Calculated properties

formula	symmetry	theory	remark	result
orthorhombic tantalum vanadium nickel carbide Ta6V3Ni3C2	Imm2	r²SCAN	-	resistivity × MFP, worst axis 44.6 ×10⁻¹⁶ Ω m²
rhombohedral lanthanum yttrium telluride LaYTe2	R-3m	r2SCAN+rVV10	-	spectral reflectance R(λ) at 450 nm 11 %; spectral reflectance R(λ) at 550 nm 22 %; spectral reflectance R(λ) at 633 nm 37 %; spectral reflectance R(λ) at 650 nm 39 %
rhombohedral Sc3Pt2 intermetallic	R-3	r²SCAN	-	first-neighbor distance r(Sc–Pt) 2.69 angstrom
monoclinic strontium gallium iridium oxide SrGaIrO5	C2/c	r2SCAN shifted to the HSE06 gap	-	zero-frequency electronic refractive index 2.74; electronic dielectric constant 7.53; n(589 nm) 2.71; double refraction at long wavelengths 0.797; birefringence at a wavelength of 589 nm 0.770; direct-transition absorption onset at α = 1 × 10⁴ cm⁻¹ 1.54 eV
rhombohedral ZnTiSnP3O12	R3c	r2SCAN+U	-	electron DOS effective mass 0.45 m0; conduction-band effective DOS at 300 K 7.5e+18 per cm³; energy distance to the next-lowest conduction band with the same spin orientation 0.62 eV; exchange splitting between the conduction band minima of the two spin channels 0.00 eV; hole effective mass mh* 42 m0; hole DOS mass mdh 11 m0
Nb4CAs2	Pbam	r²SCAN	metallic, and in good metals electrons carry most of the heat	B/G 1.97; longitudinal acoustic velocity 6.23 km s⁻¹; transverse elastic wave velocity vt 3.43 km s⁻¹; average acoustic velocity 3.82 km s⁻¹; T_Debye 451 K; minimum lattice thermal conductivity 1.1 W/(m K)
LaRh2In2	P4/nmm	r²SCAN	-	formation enthalpy -0.64 eV atom⁻¹
La2(CN2)NCl	Cmmm	r²SCAN	-	energy spacing of the two uppermost valence bands 0.34 eV
tetragonal Fe3Ni intermetallic	P4/mmm	r²SCAN	-	hyperbolic window width 0.00 eV; interband ε2 averaged over 800–2500 nm 23
Sc4SnSbN	Cmcm	r²SCAN	-	magnetic moment per atom 0.23 μB per atom
trigonal barium strontium iron oxide Ba3SrFe2O9	P-3m1	r2SCAN+U	-	average spin moment per Fe atom including induced moments 3 Bohr magnetons
Sc3Pd7	C2/m	r²SCAN	-	absorption cross section per unit volume of a small sphere in water from 400 to 700 nm 11 μm²/μm³; absorption cross section per unit volume of a small sphere in water from 700 to 1350 nm 5.4 μm²/μm³
triclinic C20H26CoF8N4O10	P-1	r2SCAN+rVV10	-	electron DOS effective mass 14 m0; conduction-band effective DOS at 300 K 1.4e+21 per cm³; energy distance to the next-lowest conduction band with the same spin orientation 0.91 eV; exchange splitting between the conduction band minima of the two spin channels 0.92 eV; hole DOS mass mdh 12 m0; Nv at 300 K 1e+21 per cm³
hexagonal YCo2Al9 intermetallic	P6/mmm	r²SCAN	-	resistivity × MFP, worst axis 29.0 ×10⁻¹⁶ Ω m²
V2Pd5Pt5	C2/m	r²SCAN	-	C44 111 GPa; C55 105 GPa; C66 118 GPa; C15 2.7 GPa; C25 4.1 GPa; C35 0.1 GPa
Zn2In2Ga	P4/mbm	r²SCAN	-	mean atomic volume 20.2 Å3/atom
La3In2Al4	C2/m	r²SCAN	-	electronic density of states at the Fermi level N(EF) 0.50 per eV per atom
triclinic MoTlH2Br8	P-1	r2SCAN+U+rVV10	-	electron effective mass at 10° from the b axis 2.0 m0; electron effective mass in a direction tilted 17 degrees from the a axis 3.7 m0; electron effective mass at 16° from the normal to the ab plane 14 m0
rhombohedral cesium lutetium sulfide CsLuS2	R-3m	HSE	-	calculated E_gap 2.96 eV
TaPdGe	Pnma	r²SCAN	-	spectral reflectance R(λ) at 450 nm 49 %; spectral reflectance R(λ) at 550 nm 48 %; spectral reflectance R(λ) at 633 nm 51 %; spectral reflectance R(λ) at 650 nm 50 %
orthorhombic europium indium antimonide Eu5In2Sb6	Pbam	r2SCAN+rVV10	-	mean Bader effective charge QB of Eu 1.33 e; mean Bader effective charge QB of In 0.29 e; mean Bader effective charge QB of Sb -1.20 e
monoclinic AgAu6Zn3 intermetallic	P21/m	r²SCAN	-	calculated E_gap 0.00 eV
orthorhombic ordered Mg1.5Zn1.5Ag	Pmmm	r²SCAN	-	formation enthalpy -0.10 eV atom⁻¹
C13H11BF2N2O	P-1	r2SCAN+rVV10	-	magnitude of the O quadrupole coupling constant 7.93 MHz; highest NQR transition frequency for O 2.37 MHz
Ag2ZnF4	Pbam	r²SCAN	-	effective hole mass parallel to a 2.3 m0; effective mass of holes in the c direction 6.3 m0; effective mass of holes in the b direction 25 m0
monoclinic Ba2PdPt intermetallic	P21/m	r²SCAN	-	C46 -1.0 GPa
monoclinic sodium lithium lead selenide NaLiPbSe2	C2/m	r2SCAN+rVV10	-	⟨V_Bader⟩(Na) 10.2 Å3; ⟨V_Bader⟩(Li) 3.5 Å3; ⟨V_Bader⟩(Pb) 30.1 Å3; ⟨V_Bader⟩(Se) 41.1 Å3
orthorhombic AgSn5 intermetallic	Cmmm	r²SCAN	-	ε″ (interband, 0.5 eV) 121; ε″ (interband, 0.75 eV) 105; ε″ (interband, 1 eV) 73; ε″ (interband, 1.25 eV) 44; ε″ (interband, 1.5 eV) 30; ε″ (interband, 2 eV) 23
orthorhombic K2P2S6	Immm	r2SCAN+rVV10	-	formation enthalpy -0.80 eV atom⁻¹
monoclinic Ca8InGa2 intermetallic	C2/m	r²SCAN	-	mean atomic volume 31.7 Å3/atom
tetragonal CoRh4Ir4 intermetallic	I4/mmm	r²SCAN	-	calculated band gap in the presence of spin-orbit coupling 0.00 eV
monoclinic Pd2PtZn8 intermetallic	C2/m	r²SCAN	-	hyperbolic window width 0.00 eV; interband ε2 averaged over 800–2500 nm 27